First-principles data

Cu3SiS4 (space group I-42m) by r2SCAN -> shear modulus 34.1 GPa, Young modulus 90.8 GPa, Poisson's ratio 0.33, mass density 4.14 g/cm³, K 90.3 GPa, elastic anisotropy (universal index) 0.98
RbIF2 (space group R-3m) by r2SCAN shifted to the HSE06 gap -> absorption threshold for vertical transitions at α = 1 μm⁻¹ 6.04 eV, calculated absorption onset relative to the band gap 2.55 eV, absorption threshold for vertical transitions at α = 10 μm⁻¹ 6.56 eV, direct absorption coefficient at 589 nm 0.00 per μm, limiting efficiency of a 0.5-micrometre-thick solar cell based on the direct absorption spectrum 0.0 %
MgPt6Sb (space group P4/mmm) by r2SCAN -> shear modulus 72.1 GPa, Young modulus 195 GPa, Poisson's ratio 0.35, mass density 17.3 g/cm³, K 214 GPa, elastic anisotropy (universal index) 0.22
Zn17Ga2 (space group R-3m) by r2SCAN -> Fermi-level DOS projected onto Zn 3d orbitals (per eV per Zn atom) 0.006, Fermi-level DOS projected onto Ga 4s orbitals (per eV per Ga atom) 0.081, Fermi-level DOS projected onto Ga 4p orbitals (per eV per Ga atom) 0.25
Ag3CrO4Cl (space group P4/nmm) by r2SCAN -> average Bader volume of Ag 18.3 Å³, average Bader volume of Cr 7.3 Å³, average Bader volume of Cl 22.1 Å³, average Bader volume of O 14.5 Å³
LiPuZrSe4 (space group Imma) by r2SCAN+rVV10 -> mean Bader effective charge QB of Li 0.90 e, mean Bader effective charge QB of Pu 1.73 e, mean Bader effective charge QB of Zr 2.06 e, mean Bader effective charge QB of Se -1.17 e
Fe2CoZnN (space group P4/mmm) by r2SCAN -> ħω_p 3.67 eV, Fermi-surface rms average of vF 3.21 ×10⁵ m/s, product of resistivity and mean free path 13.5 ×10⁻¹⁶ Ω m², minimum plasma energy ħω_p 3.23 eV, highest plasma frequency ωp in any direction 3.87 eV, best-axis ρλ 11.7 ×10⁻¹⁶ Ω m²
RaPuO4(OH)·H2O (space group P-1) by r2SCAN+U -> 1s orbital population per H atom (occupied states) 0.3, VBM-referenced center of mass of the occupied H 1s partial DOS -6.32 eV
TlNpMoO6 (space group P-31c) by r2SCAN shifted to the HSE06 gap -> calculated absorption onset relative to the band gap 0.25 eV, absorption threshold for vertical transitions at α = 10 μm⁻¹ 4.16 eV, direct absorption coefficient at 589 nm 0.00 per μm, limiting efficiency of a 0.5-micrometre-thick solar cell based on the direct absorption spectrum 9.0 %
MgAlF5 (space group Immm) by r2SCAN shifted to the HSE06 gap -> absorption threshold for vertical transitions at α = 1 μm⁻¹ 9.85 eV, calculated absorption onset relative to the band gap 0.50 eV, absorption threshold for vertical transitions at α = 10 μm⁻¹ 10.49 eV, direct absorption coefficient at 589 nm 0.00 per μm, limiting efficiency of a 0.5-micrometre-thick solar cell based on the direct absorption spectrum 0.0 %
Sr2MnGaTe5 (space group Cmc21) by r2SCAN+rVV10 -> DOS(EF) (with SOC) 0.18 per eV per atom
Sr2Ni3CuGe2 (space group P3m1) by r2SCAN -> width of the hyperbolic region 0.60 eV, average interband contribution to Im(ε) in the 800–2500 nm range 13
Ca2GeO4 (space group Pnma) by r2SCAN shifted to the HSE06 gap -> long-wavelength limit of the optical refractive index n∞ 1.71, electronic dielectric constant 2.92, refractive index at a wavelength of 589 nm 1.73, long-wavelength birefringence 0.032, double refraction for 589 nm light 0.034, Abbe no. 50
La3Sn (space group Pm-3m) by r2SCAN -> unscreened plasma energy of the conduction electrons 4.12 eV, energy of the lowest plasmon mode 9.91 eV, plasmonic FOM (−Re ε/Im ε) at 633 nm 0.38, total solar absorptance of an opaque surface 37 %, visible light transmittance of a 10 nm film 27 %, average interband contribution to Im(ε) in the 800–2500 nm range 41
KHgMnBr5 (space group C2/c) by r2SCAN+U+rVV10 -> 3p orbital population per K atom (occupied states) 6.0, VBM-referenced center of mass of the occupied K 3p partial DOS -12.21 eV, 5d orbital population per Hg atom (occupied states) 10, VBM-referenced center of mass of the occupied Hg 5d partial DOS -5.66 eV, 3d orbital population per Mn atom (occupied states) 5.2, VBM-referenced center of mass of the occupied Mn 3d partial DOS -2.84 eV
PaPuZr2N4 (space group P2/m) by r2SCAN -> DOS(EF) (with SOC) 0.54 per eV per atom
silver indium tungstate (AgInW2O8) (space group P2/c) by r2SCAN -> stiffness matrix element C11 157 GPa, stiffness matrix element C12 82.5 GPa, stiffness matrix element C13 90.1 GPa, stiffness matrix element C22 148 GPa, stiffness matrix element C23 76.6 GPa, stiffness matrix element C33 219 GPa
SmPtSi (space group I41md) by r2SCAN (remark: metallic, and in good metals electrons carry most of the heat) -> Pugh ratio (K/G) 2.90, longitudinal wave velocity 4.33 km/s, vt 2.11 km/s, mean acoustic wave velocity 2.37 km/s, θ_Debye 256 K, lower limit of lattice thermal conductivity 0.63 W/m-K
C12H24CdN10O10 (space group P-1) by r2SCAN+rVV10 -> stiffness matrix element C11 23.1 GPa, stiffness matrix element C12 16.9 GPa, stiffness matrix element C13 13.3 GPa, stiffness matrix element C22 28.6 GPa, stiffness matrix element C23 19.4 GPa, stiffness matrix element C33 71.6 GPa
Co5PdS8 (space group F-43m) by HSE06 -> calculated electronic band gap 0.00 eV
NaAc2US6 (space group R3) by r2SCAN+rVV10 -> Na-site Vzz 0.33 ×10²¹ V/m², Na quadrupolar asymmetry parameter ηQ 0.00, Na quadrupolar coupling magnitude 0.824 MHz, position of the highest-frequency peak in the sodium NQR spectrum 0.412 MHz
Ca2CuZn7 (space group P-4m2) by r2SCAN -> stiffness matrix element C11 64.6 GPa, stiffness matrix element C12 57.5 GPa, stiffness matrix element C13 65.4 GPa, stiffness matrix element C33 79.3 GPa, stiffness matrix element C44 22.6 GPa, stiffness matrix element C66 27.6 GPa
C16H6S6 (space group P21/c) by r2SCAN+rVV10 -> average volume per atom 12.7 Å³ per atom
Li4CoAlO6 (space group C2) by r2SCAN+U -> calculated electronic band gap 1.03 eV
ZrTi2NiIr2Al3 (space group Amm2) by r2SCAN -> ε2 at 3 eV excluding the intraband (Drude) term 21, ε2 at 5 eV excluding the intraband (Drude) term 10
C4H6CdClN3O3S (space group P-1) by r2SCAN+rVV10 -> formation energy -0.51 eV atom⁻¹
CaNiSn2 (space group Cmcm) by r2SCAN (remark: metallic, and in good metals electrons carry most of the heat) -> Pugh ratio (K/G) 1.98, longitudinal wave velocity 4.09 km/s, vt 2.25 km/s, mean acoustic wave velocity 2.51 km/s, θ_Debye 267 K, lower limit of lattice thermal conductivity 0.61 W/m-K
CdRhF6 (space group R-3) by r2SCAN -> net magnetic moment μ 0.12 μ_B/atom
YMg4Ag (space group Pmma) by r2SCAN -> stiffness matrix element C11 66.7 GPa, stiffness matrix element C12 49.6 GPa, stiffness matrix element C13 30.9 GPa, stiffness matrix element C22 52.3 GPa, stiffness matrix element C23 44.6 GPa, stiffness matrix element C33 77.9 GPa
TaVRh6 (space group P4/mmm) by r2SCAN -> DOS(EF) (with SOC) 0.47 per eV per atom, E_coh with spin-orbit coupling 5.98 eV atom⁻¹
BaLaAsO (space group Pmc21) by r2SCAN+rVV10 shifted to the HSE06 gap -> long-wavelength limit of the optical refractive index n∞ 2.75, electronic dielectric constant 7.55, refractive index at a wavelength of 589 nm 3.23, long-wavelength birefringence 0.280, double refraction for 589 nm light 0.635, absorption threshold for vertical transitions at α = 1 μm⁻¹ 1.11 eV
SrCa4Te5 (space group I4/mmm) by HSE06 -> calculated Eg^dir 2.37 eV, calculated Eg^SOC 2.00 eV, calculated minimum direct band gap with spin-orbit coupling 2.06 eV